First-principles data

At the DFT-HSE06 level, Ba2SnTiO6 (space group P4/mmm) (at 8 GPa) shows a calculated bandgap energy of 3.26 eV.